Simulation summary

compound; case; functional; remark; intensity-weighted centroid of the harmonic frequencies [cm⁻¹]
SiO2(101) (α-cristobalite, 4.9 single silanols/nm²); band of the symmetric N-C stretch of CH3 bonded to N (2 modes per cell) at the reacting site after the step O-Mo(NMe2)3* → O-MoH(NMe2)2* + MeN=CH2 (earlier: Mo(NMe2)4 binds at O-H and loses NMe2 as HNMe2), slab model with a cell area of 1.6 nm²; rev-vdW-DF2; "such values missed their lab check in r2SCAN+rVV10; the product may have lower forms"; 928